DFT results

a mean-field microkinetic model on rev-vdW-DF2 (worse than guessing on published processes) run on thermal ALD of CoSi2 on Si-terminated CoSi2(111) using Co(CH2CHCH2)(CO)3 and then Si3H8, doses: 10 Pa for 2 s then 100 Pa for 10 s, with 5 s purges (remark: this model missed its lab check; growth from the precursor alone may be false; the model has no sink for the precursor's carbon, so any that stays limits growth; unlimited, CVD-like growth from an endless supply of gas, with solid C favoured) finished: net Co loading per cycle at T = 300 °C = 3.4 atoms/nm², net Si loading per cycle at T = 300 °C = 6.7 atoms/nm², net Co loading per cycle at T = 400 °C = 12 atoms/nm², net Si loading per cycle at T = 400 °C = 23 atoms/nm²
a mean-field microkinetic model on RPBE//rev-vdW-DF2 (worse than guessing on published processes) run on CoSi thermal ALD (CpCo(CO)2 → SiH2Cl2) on Co/Si-terminated CoSi(100), doses: 10 Pa for 2 s then 100 Pa for 10 s, with 5 s purges (remark: this model missed its lab check; growth from the precursor alone may be false; the model has no sink for the precursor's carbon, so any that stays limits growth; some by-products' volatility is assumed; self-limited growth, off the film's composition) finished: net Co loading per cycle at T = 400 °C = 3.1 atoms/nm², net Si loading per cycle at T = 400 °C = 6.2 atoms/nm²